Simulation summary

formula & symmetry & expt. & functional & E_f [eV atom⁻¹] \\
\hline
ε-NbN & P63/mmc & NbN (phase not stated): formation enthalpy = -59 kcal/mol (298 K) & r2SCAN & -1.1 \\